monoclinic Cs2Tl3Cl5 [C2/m], (010) facet, 9.1-Å-thick slab
functional: SG4
ionisation energy: 4.95 eV

orthorhombic RbPS3 [Immm], Sn-for-P substitution, 1 out of 8
functional: PBE0
remark: doubtful
net μ_spin per cell: 1 μB

tetragonal GaAl5P6 [P-4m2], Ge-for-Al substitution (site 3 of 3), 1 out of 20
functional: DFT-r2SCAN
theoretical largest gap near E_F: 1.573 eV
theoretical gap between the highest occupied and lowest unoccupied levels: 0.000 eV

hexagonal La3MnGaS7 [P6_3]
functional: MACE-MPA-0 (machine-learned potential)
remark: not the ground state
Voigt–Reuss–Hill shear modulus: 25.08 GPa
E_VRH: 64.30 GPa
second-order elastic constant C11: 87.70 GPa
second-order elastic constant C12: 27.36 GPa
second-order elastic constant C13: 39.95 GPa
second-order elastic constant C33: 56.99 GPa

HfS2Br2, Te-for-S substitution (site 2 of 2) in a sheet, 1 out of 12
functional: DFT-PBEsol
theoretical largest gap near E_F: 1.537 eV
theoretical gap between the highest occupied and lowest unoccupied levels: 1.537 eV

La3RuTe [C2/m], (010) surface, 4.3 Å film
functional: DFT-r2SCAN
surface energy γ: 0.69 J/m²

zinc silicate-II, Nb-for-Si substitution, 1 out of 4
functional: DFT-r2SCAN
theoretical largest gap near E_F: 3.306 eV
measured: undoped Zn2SiO4 (willemite, R-3): band gap 5.4 eV

orthorhombic TiMo3Se8 [Pmm2], P-for-Se substitution (site 3 of 4), 1 out of 16
functional: r2SCAN+rVV10
D(E) averaged from about 0.4 eV below to about 0.4 eV above E_F: 0.426 states/eV per atom